Simulation summary

Crystal & System & Functional & Remark & E$_{vac}$(with adsorbate) − E$_{vac}$(without adsorbate) [eV] \\
\hline
amorphous SiO2 with 4.1 Si-CH3 per nm² & reacted O3 (split into CH3O (with CH3 from the slab, with no bond to the surface) and O2 (on C and Si)), coverage 0.69 per nm² & r2SCAN on r2SCAN+rVV10 geometries & one small patch, and a learned potential made the glass; other products may be lower & 0.42 \\
amorphous Al2O3 with 7.2 F per nm² & reacted InMe3 (split into C2H6In (on F) and CH3 (on Al)), coverage 0.90 per nm² & r2SCAN on r2SCAN+rVV10 geometries & one small patch, and a learned potential made the glass; the surface is metastable, as it has a lower form; other products may be lower & -1.65 \\
clean Si(100)-p(2×2) with buckled dimers & intact adsorbed Cr(CO)6, adsorbate coverage of 0.85 per nm² & r2SCAN on r2SCAN+rVV10 geometries & - & -0.05 \\
hydroxylated monoclinic HfO$_2$($\bar{1}$11) surface (2.3 terminal OH/nm², 2.3 bridging OH/nm²) & reacted tBuCOOH (split into C5H9O2 (on Hf) and H (on O)), adsorbate coverage of 0.76 per nm² & r2SCAN on r2SCAN+rVV10 geometries & other products may be lower & -0.56 \\